DFT results

r2SCAN + SOC gives C$_{14}$H$_{20}$N$_{2}$O$_{4}$ (space group C2/c) a bandgap (r2SCAN, SOC included) of 3.32 eV.

r2SCAN + SOC gives C$_{8}$H$_{12}$ClN$_{3}$O$_{3}$S (space group P2$_{1}$) a bandgap (r2SCAN, SOC included) of 3.08 eV.

r2SCAN + SOC predicts that USr$_{2}$Na$_{2}$S$_{6}$ (space group C2/m) has a bandgap (r2SCAN, SOC included) of 1.02 eV.

r2SCAN + SOC predicts that AuSiP (space group R3m) has a bandgap (r2SCAN, SOC included) of 1.00 eV.